First-principles data

RPBE-D3//r2SCAN+rVV10 run on SiMe3Cl adsorbed on α-quartz SiO2(10-10) with 7.6 vicinal silanols per nm², coverage 0.76 per nm², intact (remark: the same calculation in r2SCAN+rVV10 missed its lab check) finished: adsorption energy, defined as E(adsorbate/surface) − E(surface) − E(free adsorbate) = -0.39 eV